| formula | symmetry | case | theory | remark | result |
|---|---|---|---|---|---|
| Au₂CuSn₃ | P2₁/m | Pt_Cu, 1 in 4 | PBEsol | - | density of states within about 0.4 eV of the Fermi level 0.350 states/eV per atom |
| TaWS₄ | Pmmn | neutral Ta_W, 24-atom cell | rVV10 | - | density of states within about 0.4 eV of the Fermi level 0.516 states/eV per atom |
| CaRhSb2 | R3m | - | LDA | - | density of states within about 0.4 eV of the Fermi level 0.421 states/eV per atom |
| Hf₅TaC₄N₂ | P-3m1 | neutral V_N, 36-atom cell | HSE06 | - | density of states within about 0.4 eV of the Fermi level 0.150 states/eV per atom |
| Li3TiCo8Si4 | Pm-3m | - | r²SCAN | doubtful | density of states within about 0.4 eV of the Fermi level 0.289 states/eV per atom |
| Ba4In2O | P21/m | - | r²SCAN | - | density of states within about 0.4 eV of the Fermi level 0.724 states/eV per atom |
| L12 Pt₃In | - | - | r2SCAN+SOC | - | density of states within about 0.4 eV of the Fermi level 0.667 states/eV per atom |
| ordered Hf₀.₅Ti₀.₅Ge₀.₂₅Si₁.₇₅ | C2 | Zn_Ge, 1 in 4 | r²SCAN | - | density of states within about 0.4 eV of the Fermi level 0.349 states/eV per atom |
| Zr₇As₄ | P-1 | neutral V_Zr (site 3 of 8), 44-atom cell | PBEsol | - | density of states within about 0.4 eV of the Fermi level 0.705 states/eV per atom |
| Ti₁₃Ni₂ | P-1 | - | vdW-DF2 | - | density of states within about 0.4 eV of the Fermi level 1.376 states/eV per atom |
| MnAu₂Al | P6₃/mmc | neutral V_Au, 32-atom cell | r²SCAN | - | density of states within about 0.4 eV of the Fermi level 0.325 states/eV per atom; spin polarisation near the Fermi level -12.82 %; net spin moment of the cell 34.49 μB; largest spin moment on one atom 4.450 μB |
| RuSn2 | I4/mcm | Os substituting for Ru, 1 in 8 | mBEEF | - | density of states within about 0.4 eV of the Fermi level 0.636 states/eV per atom |